Calculated properties

MnPdPtIn [I-4m2] by r2SCAN meta-GGA => average atomic basin volume of manganese from Bader analysis 11.2 Å^3, average atomic basin volume of palladium from Bader analysis 17.7 Å^3, average atomic basin volume of platinum from Bader analysis 21.3 Å^3, average atomic basin volume of indium from Bader analysis 14.8 Å^3
La2Au3Ge [Pmm2] by r2SCAN meta-GGA => bulk modulus K 84 GPa